Relaxed structures from a DFT study of these cases:
- an O vacancy with added SH near the interface of amorphous SiO2 on amorphous InGaZnO4
- an O vacancy near the interface of amorphous SiO2 on amorphous InGaZnO4

They can include metastable forms and reference structures, such as a clean host or a free molecule. Learned potentials proposed many of the starting structures, and made any amorphous part.

A periodic cell (Ga20HIn20O149SSi35Zn20, charge +1), relaxed in HSE06:
246
Lattice="11 0 0 0 11 0 0 0 26.3236" pbc="T T T"
O 6.859 4.545 0.017
Si 9.336 10.086 0.04
O 7.641 9.97 0.131
O 4.753 10.322 0.055
O 9.781 0.553 0.37
O 6.748 1.895 0.529
O 1.567 7.49 0.53
Zn 8.862 2.137 0.622
O 4.648 3.746 0.64
Zn 0.448 5.809 0.555
Ga 6.297 0.141 0.728
O 2.144 2.489 0.739
O 2.115 10.432 0.822
In 5.413 5.813 0.94
O 9.551 6.053 1
O 6.696 7.452 1.108
O 10.029 9.053 1.109
In 8.673 7.625 1.884
Ga 0.943 8.77 1.889
Zn 3.012 3.881 1.972
In 1.903 1.014 2.207
O 9.091 3.219 2.193
O 1.071 4.744 2.169
O 6.059 10.781 2.488
O 4.331 5.442 2.686
Zn 4.599 9.421 2.7
O 2.702 8.499 2.842
Ga 10.72 3.623 2.87
O 10.961 7.538 3.083
O 0.75 10.303 3.125
O 6.024 2.867 3.214
O 3.505 10.968 3.345
O 0.498 2.05 3.382
O 3.173 2.562 3.446
Zn 7.884 2.515 3.479
O 8.198 8.595 3.645
Zn 3.674 7.03 3.73
Ga 5.568 4.541 3.791
Zn 0.817 5.948 3.822
O 7.036 5.642 3.899
Zn 7.417 10.33 3.866
In 5.035 1.234 3.997
O 8.585 0.855 4.244
O 5.146 8.253 4.224
Ga 2.236 9.876 4.166
O 10.367 4.586 4.474
In 10.661 0.626 4.677
Zn 6.845 7.443 4.796
In 9.961 8.18 4.806
O 2.403 6.181 4.902
Ga 2.569 2.244 5.16
O 6.158 10.943 5.268
O 1.783 0.597 5.432
In 8.427 5.009 5.361
O 4.79 4.635 5.458
O 7.337 3.208 5.598
O 2.706 9.04 5.703
O 10.705 9.82 5.715
O 8.564 7.017 5.835
O 4.279 1.938 5.917
Zn 5.031 9.359 5.939
O 1.881 3.602 6.237
Ga 3.156 5.012 6.243
O 0.18 7.008 6.156
In 7.936 1.283 6.342
O 10.117 1.931 6.285
Zn 10.899 3.724 6.262
Ga 1.897 7.557 6.455
Ga 5.683 3.554 6.717
O 6.235 8.01 6.88
O 8.314 10.473 7.235
O 9.459 4.809 7.267
In 2.087 10.523 7.261
O 3.01 6.419 7.388
Ga 4.567 1.056 7.625
O 6.197 1.893 7.641
Ga 10.075 6.614 7.607
Zn 10.148 9.818 7.596
O 4.275 10.246 7.559
O 6.626 4.914 7.685
Ga 7.581 8.886 7.752
O 4.026 3.907 7.874
O 1.557 8.645 8.129
Zn 10.445 1.718 8.247
O 2.838 1.331 8.326
Zn 5.73 6.669 8.255
O 9.226 8.128 8.316
O 0.396 0.054 8.394
O 8.537 2.219 8.514
Ga 2.445 3.125 8.529
Ga 8.059 4.054 8.553
O 0.617 3.287 8.778
O 0.377 6.136 8.895
In 2.308 7.004 9.326
O 4.394 7.752 9.359
O 6.912 9.316 9.438
Ga 6.905 1.536 9.5
O 5.163 0.77 9.74
Zn 4.868 4.131 9.737
In 4.838 9.698 9.703
Ga 10.906 4.632 9.845
O 9.037 4.901 9.918
Zn 0.939 9.664 9.924
O 6.674 3.38 9.976
O 3.154 3.137 10.349
O 3.594 5.611 10.291
O 6.441 6.376 10.251
O 2.863 10.121 10.602
O 10.173 10.251 10.567
In 3.085 1.143 10.69
In 8.442 9.23 10.766
O 7.87 0.898 11.03
O 1.424 8.016 11.046
Ga 7.984 5.91 11.08
Ga 4.842 6.885 11.054
Ga 10.284 0.891 11.415
O 9.907 2.723 11.397
O 1.113 1.208 11.534
O 0.776 4.995 11.467
O 9.038 7.315 11.6
In 7.869 2.905 11.787
Zn 2.748 4.508 11.785
O 4.791 8.688 11.9
In 0.218 6.953 12.384
O 5.793 2.638 12.536
O 7.663 4.834 12.529
In 2.732 9.077 12.571
O 7.493 9.439 12.638
O 3.595 0.988 12.814
Zn 10.843 3.836 12.757
S 4.241 5.873 13.044
O 9.865 0.108 13.139
Zn 7.827 0.337 13.102
Si 5.003 1.526 13.421
Ga 5.76 9.233 13.441
In 1.531 1.374 13.547
Zn 8.46 7.924 13.52
O 2.35 3.348 13.587
O 10.301 8.493 13.55
O 5.92 0.221 13.656
In 6.005 4.401 13.739
O 10.325 5.524 13.686
O 1.834 7.521 13.675
O 1.269 10.308 13.744
O 8.181 2.148 13.891
H 2.475 6.885 14.007
Si 10.682 9.978 13.992
O 10.849 2.516 14.189
O 6.667 7.763 14.383
O 4.108 9.31 14.436
O 4.635 2.563 14.706
Si 9.386 2.503 14.918
Si 3.161 3.268 14.981
Si 9.773 5.437 15.202
O 9.081 4.006 15.443
O 8.66 6.626 15.428
O 6.386 5.256 15.499
O 10.218 10.121 15.536
O 3.289 4.73 15.643
Si 7.004 6.711 15.603
O 2.383 2.145 15.903
Si 4.061 9.757 15.999
O 9.507 1.549 16.209
O 0.018 5.57 16.211
O 5.347 10.685 16.275
O 2.735 10.628 16.362
O 7.846 10.638 16.646
Si 9.416 10.994 16.622
O 6.568 7.368 17.008
O 4.178 8.535 17.03
Si 2.543 1.04 17.131
Si 6.473 0.131 17.324
Si 3.509 4.92 17.256
O 6.326 1.736 17.548
O 4.468 3.68 17.554
Si 0.484 5.413 17.734
O 2.005 4.842 17.847
O 4.293 6.179 17.833
Si 5.17 7.524 17.807
O 1.21 1.115 18
O 3.796 1.305 18.108
O 10.037 10.703 18.076
Si 5.017 2.367 18.262
O 0.455 6.91 18.341
O 10.484 4.442 18.551
O 6.302 10.485 18.786
Si 10.983 0.67 18.956
O 10.081 1.948 19.341
O 5.618 8.03 19.283
O 2.502 8.036 19.631
O 5.357 2.766 19.781
Si 10.281 3.467 19.825
Si 1.061 7.307 19.77
Si 5.742 9.525 19.939
O 0.529 10.92 20.261
O 4.224 9.873 20.388
O 3.083 3.917 20.492
O 0.071 8.33 20.527
O 1.286 5.957 20.613
O 0.603 3.461 20.742
O 9.018 3.949 20.721
Si 4.636 3.716 20.866
O 5.239 5.22 20.936
Si 3.245 8.708 20.913
Si 1.734 4.511 21.145
Si 0.58 9.676 21.286
O 6.62 9.693 21.27
O 4.013 7.537 21.728
O 2.095 9.412 21.802
Si 5.008 6.324 22.104
O 4.798 2.983 22.283
Si 8.738 3.888 22.314
O 6.466 6.914 22.404
O 7.425 3.004 22.608
O 10.678 9.955 22.565
O 1.924 4.681 22.729
O 8.88 8.022 22.816
Si 6.645 10.303 22.791
O 5.974 0.772 22.877
O 10.078 3.35 23.033
O 8.521 5.376 22.962
Si 6.028 2.355 23.117
O 8.214 10.565 23.11
Si 7.853 6.843 23.193
O 4.375 5.537 23.391
Si 9.373 9.483 23.355
O 5.989 9.299 23.844
Si 2.917 5.039 23.939
Si 10.534 3.437 24.59
O 5.764 2.744 24.657
O 2.362 6.336 24.749
O 0.717 2.368 24.835
O 2.96 3.69 24.841
O 7.589 6.886 24.8
O 9.715 9.439 24.924
O 2.957 0.912 25.125
O 10.864 4.94 25.146
O 2.841 9.079 25.088
Si 2.222 2.355 25.447
O 9.115 3.189 25.369
In 6.203 8.424 25.634
In 8.687 5.269 25.677
Si 2.763 7.573 25.722
Si 3.154 10.473 25.9
Si 5.953 3.184 26.194
O 4.315 7.275 26.202

A periodic cell (Ga20In20O150Si35Zn20), relaxed in r2SCAN:
245
Lattice="11 0 0 0 11 0 0 0 26.3236" pbc="T T T"
O 7.731 10.073 0.121
Si 9.405 10.106 0.088
O 4.723 10.286 0.163
O 6.764 1.881 0.476
O 1.625 7.41 0.538
O 9.948 0.566 0.589
Zn 0.525 5.729 0.559
Zn 8.782 2.136 0.715
O 2.009 2.421 0.715
O 4.603 3.671 0.681
O 1.954 10.339 0.713
Ga 6.3 0.14 0.757
In 5.461 5.8 1.044
O 9.642 5.993 1.049
O 6.806 7.432 1.132
O 10.084 9.004 1.068
In 0.886 0.869 1.645
Ga 0.974 8.685 1.917
Zn 2.942 3.707 2.014
In 8.782 7.563 2
O 9.055 3.269 2.214
O 1.097 4.746 2.205
O 6.157 10.835 2.515
O 4.323 5.51 2.725
Zn 4.617 9.548 2.676
O 2.682 8.594 2.807
Ga 10.675 3.708 2.914
O 10.908 7.558 3.133
O 0.653 10.305 3.109
O 6.096 2.945 3.195
O 3.569 0.095 3.273
O 0.459 2.081 3.28
Zn 7.926 2.624 3.64
O 3.439 2.974 3.708
Zn 3.659 7.123 3.66
O 8.232 8.64 3.684
Ga 5.479 4.545 3.86
Zn 0.79 5.983 3.866
Zn 7.443 10.372 3.937
In 5.066 1.326 3.988
O 7.015 5.662 3.966
O 5.144 8.324 4.141
Ga 2.276 10.09 4.073
O 8.64 0.891 4.27
O 10.349 4.659 4.521
In 10.718 0.698 4.743
Zn 6.79 7.482 4.732
O 2.397 6.313 4.894
In 9.957 8.322 4.926
Ga 2.693 2.374 5.234
O 6.138 10.983 5.296
O 1.863 0.742 5.39
O 7.368 3.2 5.638
O 4.853 4.788 5.597
In 8.326 5.124 5.554
O 2.726 9.134 5.612
O 10.916 9.891 5.828
Zn 4.971 9.372 5.877
O 4.394 2.054 6.044
O 8.447 7.231 5.987
Ga 3.169 5.194 6.206
O 0.142 7.034 6.204
O 10.196 2.027 6.299
Zn 10.961 3.825 6.271
In 7.974 1.241 6.377
O 1.999 3.698 6.4
Ga 1.873 7.669 6.435
Ga 5.694 3.56 6.8
O 6.041 7.938 6.885
O 8.417 10.27 6.938
In 2.087 10.592 7.184
O 9.553 4.861 7.329
O 2.849 6.452 7.472
Ga 7.613 8.702 7.497
O 6.817 4.921 7.645
O 4.258 10.241 7.553
Ga 4.663 1.037 7.674
O 6.312 1.848 7.71
Ga 10.15 6.649 7.74
Zn 10.174 9.872 7.741
O 4.27 4.032 8.142
O 1.506 8.731 8.058
Zn 10.565 1.81 8.239
Zn 5.732 6.519 8.244
O 2.925 1.433 8.338
O 0.491 0.161 8.402
O 8.652 2.149 8.533
Ga 2.561 3.267 8.465
O 9.191 8.094 8.458
Ga 8.163 3.992 8.58
O 0.713 3.342 8.79
O 0.368 6.218 9.097
O 6.915 9.432 9.171
In 2.162 7.289 9.431
Ga 6.999 1.459 9.528
O 4.329 7.419 9.464
In 4.889 9.545 9.539
O 5.228 0.742 9.767
Ga 10.963 4.59 9.897
O 6.854 3.33 10.011
O 9.101 4.826 9.982
Zn 0.911 10.033 10.025
Zn 5.02 3.892 10.052
O 9.939 10.283 10.244
O 6.643 6.662 10.29
O 3.144 3.248 10.397
In 3.169 1.143 10.549
In 8.403 8.952 10.511
O 3.047 10.054 10.491
O 7.992 0.933 11.083
Ga 8.05 5.865 11.102
O 1.125 8.406 11.078
Ga 4.948 6.84 11.164
Ga 10.112 0.812 11.257
O 1.088 0.868 11.316
O 10.051 2.68 11.457
O 0.784 4.948 11.514
O 2.905 6.564 11.544
O 9.143 7.252 11.63
In 8 2.913 11.85
Zn 2.759 4.535 11.84
O 4.838 5.052 11.783
O 4.847 8.534 11.973
In 0.22 6.926 12.271
O 5.847 2.535 12.449
In 2.766 9.107 12.456
O 7.518 9.375 12.478
O 7.721 4.838 12.592
O 3.591 0.944 12.728
Zn 10.922 3.816 12.84
O 2.385 6.987 12.893
Zn 7.878 0.222 13.012
O 9.949 10.937 13.015
In 1.485 1.291 13.32
Si 5.016 1.465 13.341
Zn 8.531 7.971 13.449
Ga 5.801 9.228 13.414
O 2.349 3.348 13.488
In 5.864 4.419 13.479
O 5.936 0.162 13.613
O 10.373 5.5 13.698
O 10.435 8.336 13.703
O 1.349 10.21 13.769
O 8.252 1.977 13.881
Si 10.749 9.889 13.973
O 10.909 2.418 14.22
O 6.746 7.859 14.371
O 4.103 9.276 14.419
O 4.626 2.549 14.592
Si 9.421 2.408 14.915
Si 3.15 3.237 14.898
O 6.099 5.375 15.214
Si 9.741 5.37 15.173
O 9.064 3.921 15.375
O 8.58 6.495 15.42
O 3.31 4.723 15.523
Si 6.943 6.696 15.505
O 10.234 10.127 15.496
O 2.4 2.165 15.873
Si 4.07 9.751 15.969
O 10.963 5.502 16.217
O 5.368 10.674 16.245
O 9.52 1.522 16.262
O 2.751 10.632 16.347
Si 9.44 10.952 16.621
O 7.871 10.58 16.67
O 6.531 7.266 16.961
O 4.184 8.547 17.032
Si 2.557 1.058 17.088
Si 3.525 4.891 17.147
Si 6.488 0.1 17.312
O 4.537 3.682 17.435
O 6.36 1.71 17.523
Si 0.501 5.328 17.71
O 2.024 4.748 17.752
O 4.24 6.165 17.789
Si 5.152 7.492 17.778
O 1.221 1.135 17.96
O 3.808 1.333 18.074
O 10.094 10.634 18.06
Si 5.047 2.379 18.201
O 0.499 6.828 18.322
O 10.533 4.352 18.563
O 6.285 10.463 18.781
Si 0.032 0.622 18.928
O 5.629 7.989 19.256
O 10.103 1.865 19.371
O 5.383 2.807 19.716
O 2.53 7.93 19.651
Si 10.322 3.387 19.845
Si 1.066 7.24 19.763
Si 5.734 9.485 19.93
O 0.643 10.863 20.203
O 3.121 3.972 20.434
O 4.209 9.816 20.373
O 0.078 8.297 20.485
O 1.221 5.9 20.639
O 9.048 3.883 20.72
O 0.653 3.377 20.76
Si 4.667 3.729 20.829
Si 3.261 8.633 20.926
O 5.32 5.211 20.954
Si 1.756 4.471 21.142
Si 0.608 9.634 21.25
O 6.595 9.653 21.28
O 4.056 7.494 21.759
O 2.099 9.322 21.813
Si 5.073 6.296 22.142
O 4.78 2.951 22.23
Si 8.741 3.876 22.311
O 6.514 6.923 22.46
O 10.683 9.983 22.495
O 7.396 3.038 22.62
O 1.985 4.627 22.721
Si 6.649 10.295 22.796
O 5.969 0.765 22.858
O 8.587 5.392 22.9
O 8.93 8.053 22.899
O 10.056 3.299 23.047
Si 6.001 2.352 23.11
O 8.223 10.592 23.068
Si 7.92 6.836 23.232
O 4.439 5.476 23.409
Si 9.408 9.548 23.355
Si 2.966 4.994 23.944
O 6.035 9.312 23.897
O 5.7 2.734 24.645
Si 10.538 3.367 24.6
O 2.406 6.299 24.73
O 0.732 2.282 24.769
O 2.976 3.642 24.846
O 7.668 6.843 24.838
O 9.821 9.661 24.909
O 2.985 0.869 25.142
O 2.911 9.021 25.088
O 10.893 4.862 25.158
Si 2.228 2.311 25.429
O 9.14 3.09 25.414
Si 2.824 7.515 25.734
In 6.262 8.384 25.68
In 8.706 5.202 25.775
Si 3.143 10.422 25.925
Si 5.901 3.162 26.196
O 4.381 7.218 26.197
O 6.821 4.519 26.319
